GGA-PBEsol predicts that a single Rh adatom at a B-type step on Rh(111) with 50% Ti in the edge row, at every other site (remark: the adatom is metastable, as it's lower once it enters or rearranges the surface; the added element's arrangement is assumed) has a closest Ti contact distance at the base of the step of 2.37 angstrom, a Bader atomic charge at the step foot of -0.28 e and an unsigned Hirshfeld atomic spin moment at the foot of the step of 0.00 Bohr magnetons.
rev-vdW-DF2 predicts that a lone Mg adatom on Ti-terminated TiN(111) with nothing else adsorbed has an adatom–Ti bond length (shortest) at the most stable site of 2.85 angstrom, a height above the topmost atom of the clean surface at the most stable adsorption site of 2.28 angstrom and a Hirshfeld spin moment (absolute value) of the adsorbed atom at its global-minimum adsorption site of 0.00 Bohr magnetons.
r²SCAN+rVV10 gives one Ru adatom on Ru(0001) with substitutional Ti at x = 0.25 in the first atomic layer (remark: the added element's arrangement is assumed) a shortest adatom–Ti bond length at the saddle point of the hop with the lowest activation energy of 2.30 angstrom, a transition-state height above the clean surface's topmost atom, for the lowest-barrier hop of 1.73 angstrom, a q$_{Bader}$ at the saddle point of the easiest hop of -0.32 e and an unsigned Hirshfeld spin moment of the adatom in the transition state for the easiest hop of 1.01 Bohr magnetons.
GGA-PBEsol gives a lone N ad-atom on Ti(0001) (remark: the program warned about an electronic state) an adatom–Ti bond length (shortest) at the most stable site of 1.93 angstrom, a height above the topmost atom of the clean surface at the most stable adsorption site of 0.27 angstrom and a Hirshfeld spin moment (absolute value) of the adsorbed atom at its global-minimum adsorption site of 0.00 Bohr magnetons.
GGA-PBEsol predicts that a single Ru adatom on Cu(100) with Ti in a quarter of its top layer (remark: the added element's arrangement is assumed) has a shortest adatom–Ti bond length at the saddle point of the hop with the lowest activation energy of 2.35 angstrom, a transition-state height above the clean surface's topmost atom, for the lowest-barrier hop of 1.34 angstrom, a q$_{Bader}$ at the saddle point of the easiest hop of -0.66 e and an unsigned Hirshfeld spin moment of the adatom in the transition state for the easiest hop of 0.02 Bohr magnetons.